DFT results

compound, space group, case, functional, remark, result, experiment
"biaxially strained GaAs(110) (+3.0% in plane, otherwise clean)", -, "reaction CH3* + H* → CH4(g) (recombinative desorption) at two bonded surface atoms (Ga-CH3 and As-H), 1.44 nm² cell", transition-state theory on RPBE//r2SCAN+rVV10, r2SCAN+rVV10 missed its lab check on barriers; a higher saddle may lie on the way, "log k (base 10, s⁻¹), 400 °C 1.9; log k (base 10, s⁻¹), 550 °C 3.9; log k (base 10, s⁻¹), 700 °C 5.3", -
non-crystalline In-Zn oxide of metal composition In:Zn = 1:1, -, "O atom (bonded to 3 In and 1 Zn; 3.89 Å from the defect) at interstitial H (charge -1; as H on metal; nearest metals In at 1.8 Å, In at 1.9 Å, Zn at 2.9 Å, Zn at 3.0 Å and Zn at 3.2 Å)", r2SCAN, "not checked against measurements; a learned potential made the glass; usually not the lowest form at this charge; without the cell's charged background, about 0.2 eV higher per unit of positive charge; with the core hole its sign may differ", initial-state O 1s core-level binding energy shift relative to the O average in the defect-free film 0.38 eV; initial-state O 1s core-level binding energy shift relative to the same atom in the defect-free structure -0.02 eV, -
Al, Fm3̄m, -, r2SCAN, -, bulk elastic modulus 91 GPa, bulk modulus 70 GPa
non-crystalline In-Ga oxide of metal composition In:Ga = 1:2, -, "O atom (bonded to 2 In and 1 Ga at 1.82 to 2.17 Å), defect-free, quenched sample 5", r2SCAN with semicore states, such values missed their lab check; a learned potential made the glass, C_Q(¹⁷O) 5.46 MHz, -